HSE06 hybrid DFT run on magnesium lead tin selenide (Mg2Pb2SnSe5) (#139), at 8 GPa finished: computed band gap = 0.19 eV